Crystal	System	Method	Remark	TS bond length of the reacting Si–Cl pair [Å]	TS bond length of the reacting Ti–O pair [Å]	TS bond length of the reacting Si–O pair [Å]	TS bond length of the reacting Ti–Cl pair [Å]
OH-terminated amorphous SiO₂ (4.1 OH nm⁻²)	reaction O-[C4H12NSi]* + TiCl4 → O-TiCl3* + [C4H12NSi]Cl at a full inhibitor layer of bis(dimethylamino)dimethylsilane (bound by SiMe2(NMe2)2 + H* → SiC4H12N* + C2H7N; 2.1 per nm²), 1.45 nm² cell	r²SCAN+rVV10	one patch of a glass that a learned potential made; the slab has a lower form	2.45	2.22	1.84	2.45